Formula  Space group  Case  Method  CBM effective mass [m₀]
ordered Al0.5Ga1.5O3  Cm, #8  -  DFT (PBE)  0.26
LuBiAl2O6  R3, #146  (0001)-plane biaxial strain: +2.4%  mBJ  0.50
ordered Ga0.75Al0.25As  P3m1, #156  -  r2SCAN meta-GGA  0.08
In2GaAl3N6  P3m1  -  DFT (PBE)  0.17